Simulation summary

Compound	Symmetry	Functional	ΔH_mix relative to AuCuInGaTe₄ (I-4) and AuCuInGaSe₄ (I-4) [meV atom⁻¹]
triclinic Au1 Cu1 Ga1 In1 Se2 Te2	P1	optPBE-vdW	6.190